At the PBEsol+SOC level, W2CrMn (Fm-3m) shows a density of states within about 0.2 eV of the Fermi level of 0.889 states/eV per atom.

At the LDA (VWN) level, MgZnSiAl2 (I4mm) shows a density of states within about 0.2 eV of the Fermi level of 0.319 states/eV per atom.

According to AM05, NbSn2 (I4/mcm) has a density of states within about 0.2 eV of the Fermi level of 0.629 states/eV per atom.

According to r2SCAN, Ta3NbRu3Co (Amm2) (+1.5% [100]/[001] shear strain) (remark: doubtful: the average over energy may be far from the value at the Fermi level itself, and can even change the other way) has a density of states within about 0.2 eV of the Fermi level of 0.809 states/eV per atom.

According to PBEsol, Y6NiGe2 (P-62m) (-1% (10-10) biaxial strain) has a density of states within about 0.2 eV of the Fermi level of 1.347 states/eV per atom, an energy relative to the unstrained cell of 1.264 meV/atom and a mean in-plane stress, positive in tension of -0.888 GPa.

According to r2SCAN, Co3CuInBi (P3m1) has a density of states within about 0.2 eV of the Fermi level of 0.524 states/eV per atom, a spin polarisation near the Fermi level of -44.45 % and a largest spin moment on one atom of 1.413 μB.

According to r2SCAN, AgCu3Zn4 (P4/mmm) (uniaxial ε_[001] = +1.5%, ε_⊥ = 0) has a density of states within about 0.2 eV of the Fermi level of 0.242 states/eV per atom, an energy relative to the unstrained cell of 1.363 meV/atom and a uniaxial stress, positive in tension of 2.069 GPa.

At the N12 level, B2 FeSi shows a density of states within about 0.2 eV of the Fermi level of 0.390 states/eV per atom.

According to HSE06, MgY2 (I4/mmm) (+1.5% (100) biaxial strain) has a density of states within about 0.2 eV of the Fermi level of 0.831 states/eV per atom, a mean Fermi velocity of 2.946 10⁵ m/s, an energy relative to the unstrained cell of 3.087 meV/atom and a mean in-plane stress, positive in tension of 1.078 GPa.

According to HSE06+D3(BJ), ZrVS2Se2 (P-6m2) (on the lattice of MoVS2Se2) has a density of states within about 0.2 eV of the Fermi level of 0.260 states/eV per atom, a spin polarisation near the Fermi level of -10.56 % and a largest spin moment on one atom of 1.080 μB.

According to r²SCAN+rVV10, Ti2ZrSeTe5 (P3m1) has a density of states within about 0.2 eV of the Fermi level of 0.387 states/eV per atom.

At the r2SCAN level, CoPd2PtTe6 (R-3) shows a density of states within about 0.2 eV of the Fermi level of 0.466 states/eV per atom.

According to LDA, an ultrathin sheet of ordered TiS0.5Se1.5 has a density of states within about 0.2 eV of the Fermi level of 0.279 states/eV per atom.

At the LDA level, CoCu5Pd3 (Imm2) shows a density of states within about 0.2 eV of the Fermi level of 0.963 states/eV per atom, a spin polarisation near the Fermi level of -66.42 % and a largest spin moment on one atom of 1.720 μB.

At the r²SCAN+rVV10 level, PtPdAgIn (Pmmm) shows a density of states within about 0.2 eV of the Fermi level of 0.205 states/eV per atom.

At the r²SCAN+SOC level, Sc3In5 (Cmmm) shows a density of states within about 0.2 eV of the Fermi level of 0.511 states/eV per atom.

According to r2SCAN, Ru3Co2Rh3 (Pmm2) (at 2.5 GPa) has a density of states within about 0.2 eV of the Fermi level of 1.037 states/eV per atom, a spin polarisation near the Fermi level of 4.30 % and a largest spin moment on one atom of 1.850 μB.

According to HSE06, Cu2Zn3Ga3 (R32) (cell parameters taken from Ag2Zn3Ga3) has a density of states within about 0.2 eV of the Fermi level of 0.149 states/eV per atom.

At the AM05 level, V2Rh3Pt (Cmmm) (+3% [010]/[001] shear strain) shows a density of states within about 0.2 eV of the Fermi level of 0.999 states/eV per atom.

According to OFR2, Ta3Cr5 (Cmmm) has a density of states within about 0.2 eV of the Fermi level of 0.706 states/eV per atom.

According to WC, NiTaNb2W4 (C2/m) (biaxially strained by -3% in the (001) plane, cell otherwise fixed) has a density of states within about 0.2 eV of the Fermi level of 0.751 states/eV per atom.

At the HSE06 level, Sn6Si3C (I-4m2) (remark: doubtful) shows a density of states within about 0.2 eV of the Fermi level of 0.120 states/eV per atom.

According to r2SCAN, TaVNi6 (Pmm2) (+1.2% (010) biaxial strain) has a density of states within about 0.2 eV of the Fermi level of 0.718 states/eV per atom, an energy relative to the unstrained cell of 4.365 meV/atom and a mean in-plane stress, positive in tension of 5.052 GPa.

According to PBEsol+SOC, Y2Ni3MnGe4 (P-4m2) has a density of states within about 0.2 eV of the Fermi level of 0.556 states/eV per atom, a largest spin moment on one atom of 2.543 μB and a largest orbital moment on one atom, in size of 0.010 μB.